According to DFT-r2SCAN, AgCu2S2O10 in C2/m (remark: doubtful: a label or description may not fit the structure that was computed) has a minimum first-shell distance around Ag of 2.206 Å and a longest Ag bond length in the first coordination shell of 2.206 Å.
According to DFT-r2SCAN, Ni2AgS4 in P2/m has a minimum first-shell distance around Ag of 2.469 Å and a longest Ag bond length in the first coordination shell of 2.556 Å.